Simulation summary

Sc2Se2S [C2/m, No. 12] was studied in r2SCAN shifted to the HSE06 gap, where its calculated energy difference ΔE (absorption onset minus band gap) equals 0.62 eV, its direct-transition absorption onset at α = 10 × 10⁴ cm⁻¹ equals 2.66 eV, its direct absorption coefficient at 589 nm equals 0.055 per μm and its theoretical maximum power conversion efficiency of a 0.5 μm thick solar cell from direct absorption equals 12.0 %. Sc2CoNiAl4 [Amm2] was studied in r2SCAN, where its B0 equals 114 GPa.